r²SCAN+rVV10 gives Zn3BaSb3 in R-3, no. 148 an average atomic basin volume of barium from Bader analysis of 29.4 Å³, an average atomic basin volume of zinc from Bader analysis of 17.8 Å³ and an average atomic basin volume of antimony from Bader analysis of 40.1 Å³.
r²SCAN+U predicts that La2CoRuO8 in P-1 has an average atomic basin volume of lanthanum from Bader analysis of 17.4 Å³, an average atomic basin volume of cobalt from Bader analysis of 11.9 Å³, an average atomic basin volume of ruthenium from Bader analysis of 8.9 Å³ and an average atomic basin volume of oxygen from Bader analysis of 12.3 Å³.